Simulation summary

Within harmonic transition-state theory on RPBE//rev-vdW-DF2, the reaction Ru(C2H5)Cp(CO)2* → RuCp(CO)2* + C2H5* on Ru(10-15) precovered with 11.8 H per nm² (lateral cell area: 1.69 nm²) (remark: may be too fast, as any rise to the separated fragments isn't counted) is found to have a log10 of the probability of reaction per impinging gas molecule at 300 °C, provided the layer does not block it of -17.0.

the reaction Ir(EtCp)(chd)* → Ir(cyclo[C(CHCH3)CHCHCHCH])(chd)* + H* on Ir(211) precovered with 7.7 CO per nm² (1.82 nm² cell, chd: 1,3-cyclohexadiene) was studied in harmonic transition-state theory on optB88-vdW//rev-vdW-DF2 (remark: the same calculation in rev-vdW-DF2 missed its lab check on clean surfaces' barriers; the barrier may be far too high, as the path may not begin at the reactant's lowest pose; may be too fast, as any rise to the separated fragments isn't counted), where its log10 of the probability of reaction per impinging gas molecule at 300 °C, provided the layer does not block it equals -2.0.

the elementary step SiH4* → SiH3* + H* on F-covered Rh(111) with 11.9 preadsorbed F atoms per nm² (lateral cell area: 1.01 nm²) was studied in harmonic transition-state theory on r2SCAN+rVV10//rev-vdW-DF2 (remark: the same calculation in rev-vdW-DF2 missed its lab check on clean surfaces' barriers; the slab's lower magnetic state isn't used), where its log10 of the probability of reaction per impinging gas molecule at 300 °C, provided the layer does not block it equals -0.1.

the reaction HCHO* → HCO* + H* on Mo(110) precovered with 2.3 (EtCp) per nm² (1.75 nm² cell) was studied in harmonic transition-state theory on optB88-vdW//rev-vdW-DF2 (remark: the same calculation in rev-vdW-DF2 missed its lab check on clean surfaces' barriers; any barrier to entering the layer is left out), where its log10 of the probability of reaction per impinging gas molecule at 300 °C, provided the layer does not block it equals 0.0.